Crystal & Symmetry & System & Method & Remark & Result \\
\hline
GeSiC2 & Ama2 & (100) surface, 10.6 Å film & PBEsol & doubtful: the cells may differ in a second way, such as a distortion that only some of them made, so their differences needn't come from the stated change & surface energy 0.11 J/m^2 \\
SnMgP & #129 & (100)-oriented surface, film thickness 13.1 Å & HSE06 & - & calculated band gap 0.00 eV \\
RhZrP & #62 & Fe_{Rh}, 1 out of 8 & r2SCAN & - & energy of substitution 1.50 eV \\
CaBaS2 & #194 & (11-20)-oriented surface, film thickness 10.4 Å & HISS & - & calculated band gap 3.29 eV \\
Rh3ScB4 & #176 & Mg_{Sc}, 1 out of 4 & HSE06 & - & near-Fermi-level density of states (DOS, window half-width ≈ 0.4 eV) 0.154 states/eV per atom \\
CoIr4 & #87 & - & PBEsol & doubtful: two programs disagree under PBEsol & total magnetic moment per atom 0.27 Bohr magnetons per atom \\
Cd4CsP3 & #123 & Cd_{i}^{×}, 32-atom supercell & HSE06 & - & calculated largest eigenvalue gap in the neighborhood of the Fermi level 0.625 eV; calculated ε(lowest unoccupied) − ε(highest occupied) 0.000 eV \\
LaCuRhGe2 & I-4m2 & (100) surface, 4.2 Å film & HSE06 & - & calculated band gap 0.00 eV \\